Tris(tert-butoxy)(hydroxy)silane adsorbed on clean tungsten (110) surface (1.13 nm² cell) was studied in r²SCAN+rVV10 (remark: crowded by its periodic images; the adsorbed molecule has a nearly broken bond), where its E_ads of the molecule (negative = bound) equals -2.05 eV.
Within ωB97M-V//r²SCAN+rVV10, H2 adsorbed on a full inhibitor layer of pyrrole (bound by pyrrole + OH* → C4H4N* + H2O; 2.7 per nm²) on amorphous Al2O3 with 7.2 OH per nm² (1.11 nm² cell) (remark: r2SCAN+rVV10 missed its lab check on layers' densities and losses; one patch of a glass that a learned potential made; the slab has a lower form) is found to have an E_ads of the molecule (negative = bound) of -0.15 eV.
Within optB88-vdW//r²SCAN+rVV10, (cyclopentadienyl)tris(dimethylamido)hafnium adsorbed on a full inhibitor layer of butyltrihydroxysilane (bound by Si(nBu)(OH)3 + OH* → SiC4H11O3* + H2O; 4.2 per nm²) on a-HfO2 slab with 6.7 surface OH per nm² (1.19 nm² cell) (remark: not checked against measurements; one patch of a glass that a learned potential made; the reference layer relaxed to a lower form) is found to have an E_ads of the molecule (negative = bound) of -1.10 eV.
Tricarbonyl(cycloheptatriene)molybdenum adsorbed on a full inhibitor layer of 3-hexyne (bound by hexyne → C6H9* + ½ H2; 3.3 per nm²) on clean molybdenum (110) surface (1.54 nm² cell) was studied in optB88-vdW//r²SCAN+rVV10 (remark: not checked against measurements), where its E_ads of the molecule (negative = bound) equals -0.81 eV.
Tetrakis(dimethylamido)titanium adsorbed on a full inhibitor layer of butanethiol (bound by BuSH + OH* → C4H9S* + H2O; 2.7 per nm²), less one molecule per cell, on a-TiO2 slab with 4.1 surface OH per nm² (1.46 nm² cell) was studied in r²SCAN+rVV10 (remark: not checked against measurements; one patch of a glass that a learned potential made), where its E_ads of the molecule (negative = bound) equals -1.58 eV.
Within ωB97M-V//r²SCAN+rVV10, H2 adsorbed on a full inhibitor layer of CF3COOH (bound by CF3COOH + OH* → C2O2F3* + H2O; 0.7 per nm²) on SiOCH, modeled as methylated amorphous SiO2 with 2.8 Si-CH3 and 1.4 OH per nm² (1.45 nm² cell) (remark: r2SCAN+rVV10 missed its lab check on layers' densities and losses; one patch of a glass that a learned potential made; the slab may have a lower form) is found to have an E_ads of the molecule (negative = bound) of -0.10 eV.
Within r²SCAN+rVV10, (ethylcyclopentadienyl)(pyrrolyl)ruthenium adsorbed on NH2/NH-terminated amorphous Si3N4 (4.3 NH2/nm², 4.3 NH/nm²) (1.16 nm² cell) (remark: not checked against measurements; one patch of a glass that a learned potential made; the slab has a lower form) is found to have an E_ads of the molecule (negative = bound) of -0.95 eV.
Within RPBE//r²SCAN+rVV10, tris(tert-butoxy)(hydroxy)silane adsorbed on clean ruthenium (0001) surface (1.01 nm² cell) (remark: not checked against measurements; crowded by its periodic images) is found to have an E_ads of the molecule (negative = bound) of 0.65 eV.